r2SCAN on r2SCAN+rVV10 geometries run on clean Ir(111), N atom (in H3NSi3; bonded to 3 Si, and to Ir of the surface) of reacted trisilylamine (split into H3NSi3 (on Ir) and 6 × H (on Ir)), 0.98 nm⁻² coverage (remark: other products may be lower) finished: net Bader charge of the nitrogen atom in the ground state = -2.09 e, atoms-in-molecules (AIM) charge on N with the core vacancy present and its charge counted = -1.69 e, Bader electrons gained by the adsorbate upon core-hole creation (overestimates the charge transfer) = 1.00
DFT-r2SCAN run on amorphous Al2O3 between TaN(001) electrodes with 4.8 more O per nm², N atom (bonded to 1 Al at 1.99 Å and 5 Ta at 2.19 to 2.28 Å; in the electrode's outer plane) in a stack (remark: one small model of the interface; the stack has a lower, rebuilt form) finished: ground-state net Bader charge on the nitrogen atom = -1.91 e
r2SCAN on r2SCAN+rVV10 geometries run on amorphous SiO2 with 4.1 OH per nm², N atom (in a molecule with no bond to the surface; bonded to 2 H and N; accepting 2 H bonds from O; one of 2 alike) of intact adsorbed N2H4, coverage 0.69 per nm² (remark: one small patch, and a learned potential made the glass; the surface is metastable, as it has a lower form) finished: net Bader charge of the nitrogen atom in the ground state = -0.79 e, atoms-in-molecules (AIM) charge on N with the core vacancy present and its charge counted = -0.91 e, Bader electrons gained by the adsorbate upon core-hole creation (overestimates the charge transfer) = 0.12, difference between the highest and lowest initial-state N 1s shifts of like atoms = 0.08 eV
r2SCAN on r2SCAN+rVV10 geometries run on hydroxylated monoclinic HfO2 (001) facet with 7.6 μ-OH groups per nm², N atom (in C8H25HfN4; bonded to 2 C and Hf, and to Hf of the surface) of reacted Hf(NMe2)4 (turned into C8H25HfN4 (with H from the slab, on Hf and O)), 0.95 nm⁻² coverage (remark: other products may be lower) finished: net Bader charge of the nitrogen atom in the ground state = -1.31 e, atoms-in-molecules (AIM) charge on N with the core vacancy present and its charge counted = -1.21 e, Bader electrons gained by the adsorbate upon core-hole creation (overestimates the charge transfer) = 0.19
r2SCAN on r2SCAN+rVV10 geometries run on β-Si3N4 (0001) surface without adsorbates, surface N atom (bonded to H and 2 Si; 0.3 Å below the adsorbate-free surface's top heavy atom) beside reacted CH4 (split into CH3 (on Si) and H (on N)), 0.67 nm⁻² coverage (remark: the surface is metastable, as it has a lower form; other products may be lower) finished: net Bader charge of the nitrogen atom in the ground state = -1.95 e, atoms-in-molecules (AIM) charge on N with the core vacancy present and its charge counted = -1.56 e
r2SCAN on r2SCAN+rVV10 geometries run on a-Al2O3 functionalized with OH at 7.2 groups/nm², N atom (bonded to 3 C; one of 2 alike) of intact adsorbed 1,3-dimethylimidazol-2-ylidene, 0.90 nm⁻² coverage (remark: one small patch, and a learned potential made the glass; the surface is metastable, as it has a lower form) finished: net Bader charge of the nitrogen atom in the ground state = -1.32 e, atoms-in-molecules (AIM) charge on N with the core vacancy present and its charge counted = -1.20 e, Bader electrons gained by the adsorbate upon core-hole creation (overestimates the charge transfer) = 0.11
r2SCAN on r2SCAN+rVV10 geometries run on clean Si(100)-p(2×2) with buckled dimers, N atom (in C2H6N; bonded to 2 C, and to Si of the surface) of the adsorbed product of the step HfCp(NMe2)3 → Hf(C5H5)(NMe2)2* + NMe2*, 0.85 nm⁻² coverage (remark: the product may have lower forms) finished: net Bader charge of the nitrogen atom in the ground state = -1.52 e, atoms-in-molecules (AIM) charge on N with the core vacancy present and its charge counted = -1.34 e, Bader electrons gained by the adsorbate upon core-hole creation (overestimates the charge transfer) = 0.19
DFT-r2SCAN run on rhodium silicide (space group Pnma, No. 62), N interstitial, most stable position, N coordination: 3 Si + 1 Rh finished: N Bader charge = -2.06 e, volume of the N atom's Bader basin = 10.9 Å³